Task: estimate the DFT (LDA) result for Hf-doped CaTiO$_{3}$ perovskite (7 Hf replacing Ti per 8 f.u.) (one quasi-random cell, stress-free, space group P-1, pseudocubic axes a ≤ b ≤ c, single domain at 0 K and fixed strain) (remark: the same calculation in r2SCAN+rVV10 missed its lab check; r2SCAN+rVV10 overestimates undoped CaTiO3's permittivity).
Answer: lowest principal static permittivity 32.1, middle principal static permittivity 33.5 and highest principal static permittivity 50.9

Q: What does r²SCAN+rVV10 with PBEsol's Born charges and ε∞ give for the Ruddlesden-Popper form of Sr$_{4}$Zr$_{3}$O$_{10}$ (stress-free, space group P21/c, the ideal Ruddlesden-Popper cell's axes a ≤ b, single domain at 0 K and fixed strain) (remark: the Ruddlesden-Popper cell can't hold tilts that may lower it)?
A: The lowest principal static permittivity is 21.0, the middle principal static permittivity is 28.7 and the highest principal static permittivity is 36.3.

Q: What does DFT-PBEsol give for a rutile TiO$_{2}$ supercell (8 formula units) containing 1 oxygen vacancy and 2 Sc substituting for Ti (lowest arrangement found, (101) film clamped to the lattice of RuO2, space group P1, the ideal rutile cell's axes, single domain at 0 K and fixed strain) (remark: the same calculation in r2SCAN+rVV10 missed its lab check; undoped rutile TiO2 comes out much too soft)?
A: The lowest principal static permittivity is 22.3, the middle principal static permittivity is 40.4 and the highest principal static permittivity is 51.8.

Task: estimate the DFT-PBEsol result for SrTiO$_{3}$ (perovskite) ((111) film clamped to the lattice of BaSnO3, space group Cc, pseudocubic axes a ≤ b ≤ c, single domain at 0 K and fixed strain) (remark: the same calculation in r2SCAN+rVV10 missed its lab check; the cell is polar, so this may be a frozen ferroelectric's response; omits the quantum motion that keeps real SrTiO3 non-polar).
Answer: lowest principal static permittivity 23.7, middle principal static permittivity 36.1 and highest principal static permittivity 67.0

Q: What does DFT (LDA) give for Si-doped SrHfO$_{3}$ perovskite (1 Si replacing Hf per 8 f.u.) (stress-free, space group R-3, pseudocubic axes a ≤ b ≤ c, single domain at 0 K and fixed strain) (remark: the same calculation in r2SCAN+rVV10 missed its lab check)?
A: The lowest principal static permittivity is 28.5, the middle principal static permittivity is 28.5 and the highest principal static permittivity is 51.8.

Task: estimate the DFT-PBEsol result for Zr-doped rutile TiO$_{2}$ (1 Zr replacing Ti in 8 formula units) ((110) film at 0% biaxial strain, space group C2/m, the ideal rutile cell's axes a ≤ b, single domain at 0 K and fixed strain) (remark: the same calculation in r2SCAN+rVV10 missed its lab check; for one orientation of the dopants; undoped rutile TiO2 comes out much too soft).
Answer: lowest principal static permittivity 149, middle principal static permittivity 223 and highest principal static permittivity 336

Task: estimate the DFT (LDA) result for TiO$_{2}$ in the rutile structure with Ti partially replaced by Al and Ta (1 and 1, respectively, in 8 formula units) (lowest arrangement found, (110) film clamped to the lattice of RuO2, space group Cm, the ideal rutile cell's axes a ≤ b, single domain at 0 K and fixed strain) (remark: the same calculation in r2SCAN+rVV10 missed its lab check; for one orientation of the dopants; the cell is polar, so this may be a frozen ferroelectric's response; undoped rutile TiO2 comes out much too soft).
Answer: lowest principal static permittivity 91.2, middle principal static permittivity 109 and highest principal static permittivity 156

Task: estimate the DFT (LDA) result for rutile TiO2 ((110) film at +0.5% biaxial strain, space group Imma, the ideal rutile cell's axes a ≤ b, single domain at 0 K and fixed strain) (remark: the same calculation in r2SCAN+rVV10 missed its lab check; its symmetry isn't settled; undoped rutile TiO2 comes out much too soft).
Answer: lowest principal static permittivity 171, middle principal static permittivity 317 and highest principal static permittivity 560